First-principles data

With rVV10, we obtain for rhombohedral GeS₂Sb₂Te₂ (R3m) a V/N of 28.4 Å³ per atom. Calculations on orthorhombic PtSi₂Zr (100) (Pmn2₁) (thickness t = 8.1 Å) with MACE-MPA-0 (machine-learned potential) yield a γ_surf of 1.21 J m⁻². With r2SCAN, we obtain for Hf2CN (P4/mmm) a near-Fermi-level density of states (DOS, window half-width ≈ 0.4 eV) of 0.200 states/eV per atom. With LDA, we obtain for monoclinic AgAlSSe (010) (Cc) (thickness t = 12.2 Å) an E_vac − E_CBM of 4.36 eV. With SevenNet-l3i5 (machine-learned potential), we obtain for the B_C defect (next to 6 Ta) in cubic C₄Ta₃Ti (Pm-3m) (1 out of 16) a substitution energy E_sub of 0.33 eV. With PBE+D3(BJ), we obtain for hexagonal MoS₂Se₂W (P-6m2) a lattice parameter along the a axis of 3.214 Å and a unit cell dimension c of 12.41 Å. Calculations on the In_Al[0] defect in tetragonal AlInSb₂ (P-4m2) (supercell of 32 atoms) with PBE0 yield a calculated maximum gap around the Fermi energy of 2.132 eV and a calculated gap between the highest occupied and lowest unoccupied levels of 2.132 eV. With PBEsol, we obtain for Nb substituting for Ti (5-fold site) in Pb3ZrTi2O9 (Pm) (1 in 4) a lattice parameter along the a axis of 5.765 Å, a cell parameter along the b axis of 4.008 Å, a unit cell dimension c of 9.002 Å, an average nearest-neighbor distance at the 5-coordinate dopant site of 1.974 Å and a change in cell volume per atom of 0.767 %. With r2SCAN, we obtain for the V_I[0] defect in hexagonal Al₂ILa₂ (P6₃/mmc) (supercell of 40 atoms) an average outward relaxation of the first-neighbor shell around the defect of -0.074 Å and a maximum atomic displacement in the host lattice of 0.097 Å. With PBE0@PBE, we obtain for wurtzite CdS (10-10) (thickness t = 10.9 Å) an E_vac − E_CBM of 4.01 eV. Experimentally, CdS (P63mc) has an electron affinity of 4.5 eV (n-type). Calculations on orthorhombic AlN₂Sc (Pmmn) with PBEsol yield a V/N of 9.8 Å³ per atom. With PBE, we obtain for a sheet of AlGa3N4 (remark: doubtful: the cell and its end members may not have kept one structure) an alloy formation energy referenced to the corresponding AlN and GaN sheets of 2.513 meV atom⁻¹. Calculations on the (001) surface of GeSiO4 (P21/c) (7.1 Å film) with vdW-DF-cx (remark: doubtful: it includes the strain energy of another functional's geometry) yield a γ_surf of 2.00 J m⁻². With PBE, we obtain for the (100) surface of LaFeSi (P4/nmm) (8.1 Å film) (remark: doubtful) a near-Fermi-level density of states (DOS, window half-width ≈ 0.2 eV) of 1.173 states/eV per atom. Calculations on a neutral Ta vacancy in KTaO3 (Pm-3m) (35-atom cell, from the pure elements) with PBEsol yield a formation energy E_f of 18.64 eV. With PBE0@PBE, we obtain for a sheet of YOI (P4/nmm) (1 layer) an E_vac − E_CBM of 1.94 eV. With PBE, we obtain for P substituting for C in ZrNbCN (P4/mmm) (under +3.6% of biaxial strain in the (001) plane (on the ordered crystal's own axes), 1 in 8) (remark: doubtful: it includes the strain energy of another functional's geometry) a substitution energy E_sub of 0.52 eV. With MACE-MPA-0 (machine-learned potential), we obtain for a neutral Ga-on-In antisite in hexagonal InGaO3 (P63/mmc) (30-atom cell, from the pure elements) a formation energy E_f of -0.21 eV. Calculations on tetragonal HLi₄N (001) (I4₁/a) (thickness t = 9.8 Å) with r2SCAN yield an ionization potential of 2.43 eV. Calculations on tetragonal As₄BiP₂Pd₈SbSr₄ (I4mm) with r2SCAN yield a near-Fermi-level density of states (DOS, window half-width ≈ 0.4 eV) of 0.406 states/eV per atom and a ΔE_mix vs. P4mm Sr₂Pd₄As₂SbP and P4mm Sr₂Pd₄As₂BiP of 0.904 meV atom⁻¹. Calculations on monoclinic HgS₄Zn₃ (010) (Cm) (thickness t = 3.9 Å) with SevenNet-0 (machine-learned potential) yield a γ_surf of 0.22 J m⁻². Calculations on the Si_B defect in a sheet of BN (1 out of 16) with HSE06 yield a calculated gap between the highest occupied and lowest unoccupied levels of 2.859 eV, a M_tot per cell of 1 μ_B and a highest spin moment of any atom of 0.256 μ_B. Calculations on the Al_Cd defect in tetragonal CdPd₅Se (P4/mmm) (1 out of 4) with PBE yield a substitution energy E_sub of -1.29 eV. With PBE+D3(BJ), we obtain for Te substituting for I (site 3 of 4) in AgInI4 (P-3m1) (1 in 24) a substitution energy E_sub of 0.42 eV. With PBE+D3(BJ), we obtain for S substituting for Br in VBrCl (Cm) (1 in 12) a M_tot per cell of 1 μ_B and a highest spin moment of any atom of 2.335 μ_B. With LDA, we obtain for rhombohedral As₅Ga₄In (11-20) (R3m) (thickness t = 8.1 Å) an E_vac − E_CBM of 4.05 eV. Calculations on the Au_Ag defect in L12 Ag₃In (1 out of 24) with r2SCAN (remark: doubtful) yield a near-Fermi-level density of states (DOS, window half-width ≈ 0.4 eV) of 0.308 states/eV per atom. With PBE, we obtain for WTi3C4 (R-3m) a near-Fermi-level density of states (DOS, window half-width ≈ 0.2 eV) of 0.273 states/eV per atom. Calculations on a nanosheet of monoclinic IInTe (P2₁/c) (layer number N = 1) with r2SCAN+D4 yield an E_vac − E_CBM of 4.05 eV. With r2SCAN, we obtain for tetragonal N₂ScY (100) (P4/nmm) (thickness t = 6.7 Å) an E_vac − E_CBM of 1.88 eV. With r2SCAN, we obtain for orthorhombic NiPdSi₂ (110) (Pmm2) (thickness t = 9.1 Å) an E_vac − E_F of 4.77 eV. With LDA, we obtain for beta-N₄Si₃ (0001) (thickness t = 7.3 Å) an E_vac − E_CBM of 4.19 eV. In experiments on N4Si3 (amorphous), the electron affinity is 2 eV.